DFT results

Task: estimate the r2SCAN+rVV10 result for the reaction Si-H + HBr → Si-Br + H2 of one molecule with one Si-H bond in hydrogenated silicon-rich silicon nitride (SRN, a-SiN:H, H atomic fraction 13%) represented by Si52N56H16 (at one 1.5 Å bond picked for a low transition state and for a low product, with the attacked Si bonded to 1 H, 2 N and 1 Si, and the leaving H to 1 Si, in the product) (remark: the glass is a bond-switching model).
Answer: distance from the attacked Si to the molecule's Br 2.31 Å